formula  symmetry  system  functional  remark  result  measured
NiSrSiN  P4/nmm, #129  -  r²SCAN+rVV10  -  mean density of states in a window of roughly ±0.2 eV centred on E_F 0.326 states/eV per atom  -
NbPd2  Cmcm  -  MACE-MPA-0 (machine-learned potential)  -  E_f -0.40 eV atom⁻¹  -
GaIn3S4Te2  Cm, #8  -  SevenNet-0 (machine-learned potential)  -  V/N 30.2 Å³ per atom  -
magnesium sulfide  P42/mnm, #136  -1% (110) biaxial strain  HSE06  -  computed bandgap 4.50 eV  -
HgNaKTe2  I-4m2, #119  -  WC  -  effective mass of electrons 0.07 m₀  -
WZn2CuAs4  I-42m, #121  -  PBEsol  -  mean density of states in a window of roughly ±0.2 eV centred on E_F 0.508 states/eV per atom; shear modulus (VRH average) 4.03 GPa; E_Hill 11.86 GPa; elastic constant C11 80.40 GPa; elastic constant C12 71.85 GPa; elastic constant C13 64.57 GPa  -
SnGe7Pb4  P3m1, #156  -  PBEsol  -  V/N 29.4 Å³ per atom  -
CdScLaMg  F-43m, #216  uniaxially strained by +2% along [100]  r²SCAN  -  mean density of states in a window of roughly ±0.2 eV centred on E_F 1.119 states/eV per atom; mean Fermi velocity ⟨v_F⟩ 2.548 10⁵ m/s; total energy per atom referenced to zero strain 1.839 meV/atom; uniaxial stress σ (positive in tension) 1.187 GPa  -
ZrNiCuSi2  I-4m2  -2.4% uniaxial strain along [100]  SevenNet-l3i5 (machine-learned potential)  -  total energy per atom referenced to zero strain 2.904 meV/atom; uniaxial stress σ (positive in tension) -2.650 GPa  -
LiScSnPbO6  R3  -  r²SCAN  -  highest Γ-point phonon frequency of the simulation cell 638.3 1/cm; ΔH_mix relative to LiScPb2O6 (R3) and LiScSn2O6 (R3) 4.314 meV/atom  -
HgSnMgPbTe4  P2/m, #10  -  r²SCAN  -  E_f -0.41 eV atom⁻¹  -
Zr4Si3Ge  Pm, #6  -  PBEsol  -  mean density of states in a window of roughly ±0.4 eV centred on E_F 0.308 states/eV per atom; highest Γ-point phonon frequency of the simulation cell 396.1 1/cm; ΔH_mix relative to ZrSi (Pnma) and ZrGe (Pnma) 3.756 meV/atom  -
Zr4O  Pm-3m, #221  -  WC  -  computed bandgap 0.00 eV  -
strontium molybdate  Cmcm, #63  -  PBEsol  -  E_f -2.59 eV atom⁻¹  SrMoO4 (I41/a): formation enthalpy -370 kcal/mol (298 K)
germanium diphosphide  Pa-3, #205  at 4 GPa  HSE06  -  min. optical phonon freq. at Γ (imag. as negative) 98.36 1/cm  -
SnAuBa  P63/mmc, #194  -  PBEsol  -  min. optical phonon freq. at Γ (imag. as negative) 38.32 1/cm  -
magnesium boron nitride  P4/mmm, #123  +2.4% [001] uniaxial strain, lateral dimensions fixed  MS0  -  total energy per atom referenced to zero strain 4.897 meV/atom; uniaxial stress σ (positive in tension) 6.516 GPa  -
Zn3HgS2Se2  P3m1, #156  -  LAK  -  V/N 23.7 Å³ per atom  -
ZnWO4  P2/c  -2% uniaxial strain along [010]  r²SCAN  without LO-TO splitting  highest phonon wavenumber at q = 0 (without LO–TO splitting) 905 1/cm  unstrained ZnWO4 (wolframite, P2/c): highest zone-centre phonon 906.9 cm⁻¹ (highest Raman-active mode (Ag); infrared modes not listed, Raman spectroscopy)
Ag2TeI4  I4/m  +0.8% biaxial strain in the (100) plane  MACE-MPA-0 (machine-learned potential)  without LO-TO splitting  highest phonon wavenumber at q = 0 (without LO–TO splitting) 130 1/cm  -
Ga3AlS4Te2  Cm, #8  -  evGW0@PBEsol  -  computed bandgap 3.46 eV  -
Al2Au2Se3S  Pm, #6  -  r²SCAN+D3(BJ)  -  min. optical phonon freq. at Γ (imag. as negative) 44.58 1/cm  -
PbGa2Ni2  P-3m1, #164  -  PET-OMat-S (machine-learned potential)  -  incompressibility 92 GPa  -
Ca2AgAlS4  I-42m  -  r²SCAN+D3(BJ)  -  E_f -1.57 eV atom⁻¹  -
A15 CoV3  -  -  MACE-MPA-0 (machine-learned potential)  -  V/N 12.4 Å³ per atom  -
Ir4Sb3AsSe4  R3  -  SCAN  -  hole conductivity effective mass (directional harmonic mean) 0.387 m₀  -
BiOsBa2O6  R-3, #148  uniaxially strained by -0.75% along [1-100]  HSE06  not the ground state; doubtful: the cells may differ in a second way, such as a distortion that only some of them made, so their differences needn't come from the stated change  min. optical phonon freq. at Γ (imag. as negative) 11.44 1/cm  -
W2MoTa  Fm-3m, #225  -  PBEsol+SOC  -  mean Fermi velocity ⟨v_F⟩ 7.471 10⁵ m/s  -
InK3Cl6  R-3, #148  -  PBEsol  -  effective mass of electrons 0.67 m₀  -
SnGaCuTe4  I-4, #82  -  MACE-MPA-0 (machine-learned potential)  -  V/N 32.0 Å³ per atom  -
TaLaMg2O6  C2/m, #12  -  TM  -  effective mass of electrons 0.56 m₀  -
ScZr2MgN  P4/mmm  +2.4% biaxial strain in the (001) plane  r²SCAN  -  lattice parameter a 4.630 angstrom; cell parameter along the c axis 4.417 angstrom; mass per unit volume 4.660 g/cm³; average distance from each atom to its closest neighbor 2.449 angstrom; smallest first-neighbour distance of magnesium 3.199 angstrom; maximum distance from Mg to its first-shell neighbors 3.274 angstrom  -